DFT results

tetragonal PrSF(100) [P4/nmm], 3.9-Å-thick slab / PBEsol+SOC / net moment: 0.7 μB/atom
tetragonal Cs2PtF4BrCl [I4mm] / PET-MAD-S 1.6+D3(BJ) (machine-learned potential) / elastic Debye temperature: 166.4 K
Cs2MoO2S2 [C2/c], (001) surface, 4.4 Å film / PBEsol / surface energy: 0.1 J/m2
cubic perovskite SrFeO3, neutral O_i, 35-atom supercell / HISS / net spin moment of the cell: 28 μB / largest spin moment on one atom: 3.791 μB
rhombohedral TaNb4VN6 [R3], neutral vanadium on the Ta site, 48-atom cell, chemical potentials of the pure elements / PET-OMat-S (machine-learned potential) / defect formation energy: 0.4 eV
ScPtGaAl, thin (110)-oriented layer, ~12 Å thick, indexed on the ordered crystal's axes / PBEsol / density of states within about 0.2 eV of the Fermi level: 0.529 states/eV per atom
InSn2Sb3 [I4/mmm], Se substituting for Sb (next to 1 In and 5 Sn), 1 in 15 / r2SCAN / lattice constant a: 4.325 Å / lattice constant c: 18.28 Å / mean distance from the doped site to its 6 nearest neighbours: 3.026 Å / change in volume per atom: -0.654 %
cubic Cs2LiCdF6 [Fm-3m] / r2SCAN / energy of formation: -2.6 eV/atom
LaFeSi2 [Cmcm], Ge substituting for Si (5-fold site), 1 in 16 / r2SCAN / substitution energy: 0.5 eV
B20 MnSi [P213], (001) surface, 8.9 Å film / PBEsol / net moment: 0.8 μB/atom
tetragonal Sc4PdGa3 [P4/mmm], neutral Sc_Ga (site 2 of 2), 32-atom cell, chemical potentials of the pure elements / PBEsol / defect formation energy: 1.7 eV
MgNiAu6 [P4/mmm], Cu substituting for Ni, 1 in 4 / PET-OMat-S (machine-learned potential) / substitution energy: -0.4 eV
Sn2Ge4SeTe5 [Pm], neutral Te-on-Ge antisite (next to 1 Se and 5 Te), 48-atom cell, from the pure elements / SCAN+rVV10 (remark: doubtful: it includes the strain energy of another functional's geometry) / defect formation energy: 1.0 eV
tetragonal Tl4InBr5(110) [I4/m], 22.0-Å-thick slab / SCAN+rVV10 / ionization energy: 5.3 eV
monoclinic In6GaP4As3 [Cm], neutral Vac_As (site 1 of 3), 28-atom supercell / r2SCAN / calculated widest gap near the Fermi level: 0.291 eV / calculated gap between filled and empty levels: 0.000 eV
triclinic Al4GaN3As2 [P1] / HSE06 / energy of formation: -0.8 eV/atom